Computed values

compound, symmetry, system, theory, remark, result
nickel monoaluminide, Pm-3m, [100] compression with full transverse and shear relaxation, DFT (r2SCAN), past the first instability in r2SCAN, compressive true stress σ_true at 10% compressive strain 20.8 GPa
scandium trialuminide, Pm-3m, "L1_2 structure, uniaxial compression along [110], all other stress components relaxed", DFT-PBEsol, past the first instability in r2SCAN, compressive true stress σ_true at 18% compressive strain 76.3 GPa; compressive true stress σ_true at 20% compressive strain 92.1 GPa; compressive true stress σ_true at 22% compressive strain 109.6 GPa; compressive true stress σ_true at 24% compressive strain 130.3 GPa; compressive true stress σ_true at 26% compressive strain 154.4 GPa; compressive true stress σ_true at 28% compressive strain 179.3 GPa